First-principles data

Within DFT (r2SCAN), Sn₃TiHf₄O₁₆ (space group P2) is found to have an average volume per atom of 11.8 Å³/atom.
Within r2SCAN+rVV10, Li₂GeSe₃ (space group Amm2) is found to have an average volume per atom of 21.6 Å³/atom.